Simulation summary

We ran PBE0-D3(BJ)/SMD//B3LYP-D4 with no outer waters and a literature proton hydration energy on the acid–base equilibrium [Ru(NH3)2(H2O)4]³⁺ ⇌ H⁺ + [Ru(NH3)2(OH)(H2O)3]²⁺ in aqueous medium (remark: the same calculation in ωB97M-V/SMD missed its lab check; the method's mean absolute error on like measurements is 4.1 log units) and found that its pK_a at 25 °C is -3.6.